r²SCAN predicts that rhombohedral TiVC2 (R-3m) has a volumetric mass density of 5.39 g/cm^3, an atomization energy per atom of 6.91 eV per atom and a DOS at the Fermi level of 0.40 per eV per atom.